Calculated properties

crystal  symmetry  system  functional  remark  result
TlSnBr2F  P2_1/m  -  HSE06  -  calculated single-layer band gap 3.54 eV
CaTe2O5  P2_1/c  La-for-Ca substitution  r2SCAN with HSE06 band edges  -  emission linewidth at room temperature for hole capture by the 0 charge state 0.79 eV
GaN1−xSbx (x = 0.067)  F-43m  random mixed crystal  r2SCAN  -  formation enthalpy -0.46 eV per atom
Mn2Al3  P4_132  (100) facet, a half-occupied layer of Al termination above Al  r2SCAN  -  electron work function 4.31 eV
KNdGeS4  P2_1  (10-1) facet, Nd termination above S  r2SCAN+rVV10  -  change in distance of the outermost Nd atoms from the slab midplane on relaxation -0.42 Å
calcium hafnium sulfide  Pnma  native Ca interstitial, growth conditions most conducive to defect formation  r2SCAN with HSE06 band edges  further charges may be stable  defect formation energy ΔHD,q (q = +2, EF = EV) -0.83 eV; defect formation energy ΔHD,q (q = +1, EF = EV) 1.49 eV; defect formation energy ΔHD,q (q = 0, EF = EV) 3.82 eV
B20 RuGe  P2_13  (111) facet, Ge termination above 3 Ru, from the bulk band edges  r2SCAN  -  electron affinity (EA) 4.73 eV
ordered AlSb0.25As0.75  P-43m  As on the Al site, growth conditions most conducive to defect formation  r2SCAN+rVV10 with HSE06 band edges  -  midgap formation energy 2.45 eV
wurtzite-stannite Cu2MgSiS4  -  P-for-Si substitution  r2SCAN with HSE06 band edges  -  emission linewidth at room temperature for hole capture by the 0 charge state 0.39 eV
SnxZr1−xO2 (x = 0.929)  P4_2/mnm  random mixed crystal  r2SCAN  -  mean atomic volume 12.2 Å3/atom
Ti2.5Nb2.5Te4  I4/m  random mixed crystal  r2SCAN  -  mean atomic volume 21.9 Å3/atom
LiCa7Ge3H3  Pnma  native Ge interstitial, growth conditions most conducive to defect formation  r2SCAN with HSE06 band edges  -  defect formation energy ΔHD,q (q = +4, EF = EV) 1.85 eV; defect formation energy ΔHD,q (q = +2, EF = EV) 1.16 eV; defect formation energy ΔHD,q (q = +1, EF = EV) 1.27 eV; defect formation energy ΔHD,q (q = 0, EF = EV) 1.59 eV; defect formation energy ΔHD,q (q = -2, EF = EV) 3.04 eV
PbFCl-type yttrium fluorosulfide  -  (100) facet, YSF termination above YSF  r2SCAN  -  γ_surf 0.90 J m-2
zircon-type ZrSiO4  -  La–F defect pair (La_Zr–F_O)  HSE06  -  binding energy (F_O⁺¹ + La_Zr⁰ -> (F_O-La_Zr)⁺¹, isolated defects minus complex) 0.35 eV; binding energy (F_O⁺¹ + La_Zr⁻¹ -> (F_O-La_Zr)⁰, isolated defects minus complex) 0.59 eV
LaMg5Ir2  Immm  (100) facet, LaMg5Ir2 termination above LaMg5Ir2  r2SCAN  -  γ_surf 1.12 J m-2
ZrP2S6  P4_2/m  As-for-S substitution, Wyckoff 4j, (x, y, z) = (0.18, 0.84, 0), defect E_f minimized over growth conditions  r2SCAN with HSE06 band edges  -  defect formation energy ΔHD,q (q = +3, EF = EV) 0.13 eV; defect formation energy ΔHD,q (q = +2, EF = EV) 0.04 eV; defect formation energy ΔHD,q (q = +1, EF = EV) 0.20 eV; defect formation energy ΔHD,q (q = 0, EF = EV) 1.44 eV; defect formation energy ΔHD,q (q = -1, EF = EV) 2.83 eV